antipolar Pbca Hf0.5Zr0.5O2 (100) slab in vacuum (6 cation layers), clean film at a biaxial strain of -3%, Hf planes alternating with Zr planes, indexed to a 10.0 × 5.2 × 5.1 Å bulk cell by r²SCAN+rVV10 (remark: not checked against measurements; it may have no barrier to the lower form; only metastable) → magnitude of the in-plane cation–anion polar displacement at the film center 0.212 Å, abs. OOP polar displacement, cations vs. anions, film center 0.005 Å
free-standing (010) slab of monoclinic (P21/c) ZrO2 with 6 cation layers, lateral cell dimensions optimized, as-cut areas used, no adsorbates by r²SCAN+rVV10 (remark: not checked against measurements) → magnitude of the in-plane cation–anion polar displacement at the film center 0.036 Å, abs. OOP polar displacement, cations vs. anions, film center 0.000 Å
free-standing (-101) slab of monoclinic (P21/c) HfO2 with 8 cation layers, biaxially strained by +1.5%, no adsorbates by r²SCAN+rVV10 (remark: not checked against measurements) → magnitude of the in-plane cation–anion polar displacement at the film center 0.042 Å, abs. OOP polar displacement, cations vs. anions, film center 0.000 Å